We ran rVV10 on a Hf_Ti center in TiClI2 (Ama2) (1/8 substitution) and found that its N(E) within ~0.4 eV of E_F is 0.789 states/eV per atom, its spin polarization near E_F is 34.70 %, its net spin magnetic moment per cell is 2.639 μB and its maximum local spin moment is 0.677 μB.
When the (100) surface of K3H2F (Immm) (7.7 Å film) is calculated with HSE06, the slab thickness between the outermost nuclei is 5.791 angstrom and the minimum interatomic distance is 2.524 angstrom.
We ran r²SCAN on a neutral Mn_Au center (site 3 of 5) in intermetallic MnAu12Ag3 (P4/mmm) (calculated in a cell of 32 atoms) and found that its N(E) within ~0.4 eV of E_F is 0.310 states/eV per atom, its spin polarization near E_F is -4.95 %, its net spin magnetic moment per cell is 13.4 μB and its maximum local spin moment is 4.456 μB.
We ran HSE06 on an intermetallic AgCu(001) slab (P4/nmm) (14.0 Å thick film) and found that its N(E) within ~0.2 eV of E_F is 0.232 states/eV per atom.
We ran HSE06 on a Pb_Ge center in SrRh2SiGe (I4mm) (1/5 substitution) and found that its N(E) within ~0.4 eV of E_F is 0.242 states/eV per atom.
We ran r2SCAN+rVV10 on a neutral V_Fe center in intermetallic FeNi2 (P-3m1) (27-atom supercell, Fe-rich conditions) (remark: doubtful: it includes the strain energy of another functional's geometry) and found that its formation energy E_f is 1.71 eV.
When ordered Mg0.2Cd0.4Zn0.4Se (R3m) is calculated with PBEsol, the electron effective mass m* is 0.09 m₀.
We ran r²SCAN on a F_O center (next to 2 U) in potassium barium uranium oxide (K4BaU3O12) (Im-3m) (1/24 substitution) and found that its net spin magnetic moment per cell is 1 μB and its maximum local spin moment is 0.402 μB.
When a Ca_Ba center in trigonal BaSi2 (P-3m1) (16.7% Ca substitution) is calculated with r2SCAN+D4, the N(E) within ~0.4 eV of E_F is 0.251 states/eV per atom.
We ran PBEsol on a neutral V_Rh center (4-fold site) in intermetallic SrRh2Zn2 (I4/mmm) (30-atom supercell, elemental reference states) and found that its formation energy E_f is 0.53 eV.
We ran HSE06 on intermetallic AgCuAu2Sn2 (C2/m) and found that its N(E) within ~0.4 eV of E_F is 0.271 states/eV per atom.
We ran r²SCAN on intermetallic NbNi2 (I4/mmm) and found that its heat of formation is -0.23 eV per atom.
We ran PBEsol on a neutral As_i center in strontium arsenide (SrAs) (Immm) (32-atom supercell, Sr-rich conditions) and found that its formation energy E_f is 1.83 eV.
When barium gold phosphide (Ba2AuP) (Fm-3m) is calculated with MS1 (remark: doubtful: it includes the strain energy of another functional's geometry), the heat of formation is -0.95 eV per atom.
We ran PBEsol on Y5Ir3 (Cc) and found that its N(E) within ~0.4 eV of E_F is 0.740 states/eV per atom.
We ran HSE06 on a (010) slab of intermetallic WPt2 (about 8 Å thick, with iridium in place of the outermost platinum) and found that its N(E) within ~0.2 eV of E_F is 0.857 states/eV per atom.
We ran PET-OMat-S (machine-learned potential) on intermetallic Ir3Fe4 (I4/mmm) and found that its cell volume per atom is 13.0 Å3/atom.
When the (010) surface of Au6In2Sn (C2/m) (8.0 Å film) is calculated with WC (remark: doubtful: it includes the strain energy of another functional's geometry), the surface energy σ is 0.41 J m⁻².
We ran HSE06 on a Cd_Cu center in 2H delafossite YCuO2 (1/8 substitution) and found that its computed width of the largest electronic gap close to E_F is 1.812 eV, its computed ε(lowest unoccupied) − ε(highest occupied) is 0.647 eV, its net spin magnetic moment per cell is 1 μB and its maximum local spin moment is 0.206 μB. Measurements on undoped YCuO2 (phase not stated) find an optical gap of 3.5 eV.
We ran HSE06 on tantalum oxide (TaO) (Pm-3m) and found that its computed band gap is 0.00 eV.
When a Sr_Y center in intermetallic YRhAu2 (P4/mmm) (1/8 substitution) is calculated with MACE-MPA-0 (machine-learned potential), the substitution energy E_sub is 1.66 eV.
We ran mBEEF on a neutral Ti-on-Nb antisite in Y2TiNbSi2 (P-4m2) (24-atom cell, from the pure elements) (remark: doubtful: it includes the strain energy of another functional's geometry) and found that its formation energy E_f is -0.18 eV.
When the (001) face of zirconium copper germanide (ZrCuGe) (P4/nmm) (13.3 Å thick film) is calculated with r²SCAN, the work function φ is 3.03 eV.
When a Nb_Hf center in hafnium silicide (Hf2Si) (I4/mcm) (25% Nb substitution) is calculated with LDA, the N(E) within ~0.4 eV of E_F is 0.440 states/eV per atom.
When an Ag_Pt center (site 2 of 3) in titanium cobalt platinum silicide (Ti4CoPt3Si4) (Pm) (1/6 substitution) is calculated with HSE06, the N(E) within ~0.4 eV of E_F is 0.321 states/eV per atom.
When a Pb_Bi center (3-fold site) in bismuth arsenide (Bi4As3) (R-3m) (1/16 substitution) is calculated with HSE06, the N(E) within ~0.4 eV of E_F is 0.445 states/eV per atom.
When the (010) surface of MgCdSSe (Cm) (10.4 Å film) is calculated with r²SCAN, the CBM depth below vacuum is 3.66 eV.
We ran PBEsol on intermetallic HfIrCu4 (F-43m) and found that its N(E) within ~0.4 eV of E_F is 0.607 states/eV per atom.
When a F_O center in strontium bismuth oxide (Sr5Bi2O2) (P4/mmm) (1/8 substitution) is calculated with optB88-vdW (remark: doubtful: it includes the strain energy of another functional's geometry), the substitution energy E_sub is 0.03 eV.
We ran r²SCAN on zirconium vanadium nitride (ZrV3N4) (Pm-3m) and found that its reflectance (589 nm) is 60.95 %, its index of refraction at 589 nm is 0.943, its k at 589 nm is 2.426, its index of refraction at 193 nm is 1.987 and its k at 193 nm is 1.991.
When the (110) face of thallium indium fluoride (TlInF3) (C2/m) (8.4 Å thick film) is calculated with r²SCAN, the computed lowest direct band-gap energy E_dir is 3.187 eV.
We ran HSE06 on an ordered Ba0.5Sr0.5Te(11-20) slab (R3m) (9.4 Å thick film) and found that its valence band maximum below the vacuum level is 4.69 eV.